Calculated properties

When IrRh2Al3 in #12 is calculated with PET-OMat-S (machine-learned potential) (remark: without LO-TO splitting), the highest optical phonon frequency at Γ is 340 cm-1.
We ran PET-OMAD-S (machine-learned potential) on ordered Sb2Se1.5Te1.5 in #12 (remark: without LO-TO splitting) and found that its highest optical phonon frequency at Γ is 180 cm-1.